Computed values

diamond cubic silicon (Fd3̄m), O at an interstitial site adjacent to a substitutional Se impurity (Oᵢ–Se_Si), minimum-energy configuration at every charge state by DD-r2SCAN → lowest eigenvalue of the elastic dipole tensor in charge state 0 (positive for lattice expansion) 5.2 eV, intermediate principal elastic dipole component, charge 0 (sign convention: positive = expansive) 6.6 eV, elastic dipole tensor, max. principal value (q = 0, > 0 for expansion) 15.9 eV